Computed values

| formula | space group | case | functional | remark | E_surf [J/m^2] |
|---|---|---|---|---|---|
| AlZnAgSc | F-43m | (1 1 0) face, 4.5 Å slab | HSE06 hybrid DFT | doubtful: it includes the strain energy of another functional's geometry | 1.18 |
| AuCu2Sn3 | R-3 | (11-20) surface, 10.9 Å film | DFT (PBEsol) | - | 0.87 |
| AlGa2Y6 | P-62m | (10-10) face, 6.7 Å slab | BEEF-vdW | doubtful: it includes the strain energy of another functional's geometry | 1.08 |
| SrLaTeSe | R3m | (11-20) surface, 11.0 Å film | PET-OMat-S (machine-learned potential) | - | 0.62 |
| HfSi2C3 | Imm2 | (100) surface, 6.4 Å film | HSE06 hybrid DFT | - | 2.08 |
| V5Ru2 | C2/m | (100) surface, 4.6 Å film | r2SCAN meta-GGA | - | 3.38 |
| CuS2 (copper disulphide) | R-3m | (11-20) face, 12.7 Å slab | DFT (PBEsol) | - | 0.54 |
| ReK3H6 | Fm-3m | (1 1 0) face, 9.0 Å slab | PBEsol+SOC | doubtful | 0.35 |
| Tl3SeF | P2_1/m | (0 1 0) face, 6.3 Å slab | PET-MAD-S 1.6 (machine-learned potential) | - | 0.23 |
| SnPbCa2O6 | P2_1/c | (0 1 0) face, 5.8 Å slab | AM05 | doubtful: it includes the strain energy of another functional's geometry | 1.05 |
| W2MoN3 | P-6m2 | (11-20) surface, 5.7 Å film | DFT (PBEsol) | - | 2.13 |
| Al2Pd5Y | I4/mmm | (1 0 0) face, 6.1 Å slab | HSE06 hybrid DFT | doubtful: it includes the strain energy of another functional's geometry | 1.52 |
| Pt2SrGe | P6_3/mmc | (10-10) face, 11.3 Å slab | HSE06 hybrid DFT | doubtful: it includes the strain energy of another functional's geometry | 1.29 |
| Ga3InN3As | Cm | (0 1 0) face, 3.5 Å slab | optB88-vdW | doubtful: it includes the strain energy of another functional's geometry | 0.49 |
| RbNaTlBi | R3m | (11-20) surface, 5.3 Å film | DFT-LDA | doubtful: it includes the strain energy of another functional's geometry | 0.32 |
| CuAgSc4 | P4/mmm | (1 1 0) face, 4.6 Å slab | r2SCAN+D3(BJ) | - | 1.40 |
| AlGa3Sc2N6 | C2/m | (1 0 0) face, 13.6 Å slab | r2SCAN meta-GGA | - | 2.26 |
| YCuP | P-6m2 | (11-20) surface, 7.8 Å film | DFT (PBEsol) | - | 1.69 |
| Ga6CrLa2 | Fm-3m | (1 1 0) face, 9.4 Å slab | r2SCAN meta-GGA | not the ground state | 1.12 |
| CdNa2STe | P3m1 | (11-20) face, 11.4 Å slab | HSE06 hybrid DFT | - | 0.34 |
| LaC8 | P6/mmm | (10-11) surface, 9.5 Å film | PET-MAD-S 1.6 (machine-learned potential) | - | 0.82 |
| VZrHf2N4 | R3m | (11-20) face, 4.7 Å slab | vdW-DF-cx | doubtful: it includes the strain energy of another functional's geometry | 3.13 |
| In2Sr2O5 | C2/m | (1 0 0) face, 9.6 Å slab | HSE06 hybrid DFT | - | 0.57 |
| GaNiPtSc | P6_3mc | (10-10) face, 7.2 Å slab | MACE-MPA-0 (machine-learned potential) | - | 1.74 |
| TlPbCsBr6 | P312 | (11-20) face, 7.5 Å slab | DFT (PBEsol) | - | 0.07 |
| SnFe5 | P-3m1 | (10-10) face, 10.6 Å slab | DFT (PBEsol) | - | 2.38 |
| InAuSb | F-43m | (1 1 0) face, 4.7 Å slab | HSE06 hybrid DFT | doubtful: it includes the strain energy of another functional's geometry | 0.40 |
| InZr2 | P6_3/mmc | (11-20) face, 10.0 Å slab | HSE06 hybrid DFT | doubtful: it includes the strain energy of another functional's geometry | 1.59 |
| Hf3Zn2 | P4/mmm | (110) surface, 6.8 Å film | DFT (PBEsol) | - | 1.91 |
| V2O3 (divanadium trioxide) | C2/m | (1 0 0) face, 19.9 Å slab | HSE06 hybrid DFT | doubtful: it includes the strain energy of another functional's geometry | 1.81 |
| KLaSSe | R3m | (11-20) surface, 10.8 Å film | HSE06 hybrid DFT | - | 0.65 |
| Ga2Sc3N5 | Immm | (0 0 1) face, 7.7 Å slab | r2SCAN meta-GGA | - | 2.81 |